1. HfZrGe2O8 [I-4], neutral O vacancy (site 1 of 2), vs. pure elements, 24 atoms/cell: DFT-PBE formation energy E_f 3.82 eV
2. elemental bismuth (Bi), (0001) film, approximately 8 Å thick, with Sb on the outermost Bi sites: DFT-PBEsol (remark: doubtful) work function Φ 4.70 eV